Task: estimate the MACE-MPA-0 (machine-learned potential) result for Ba2BiPbS6 in P4/mmm.
Answer: average volume per atom 29.2 Å^3/atom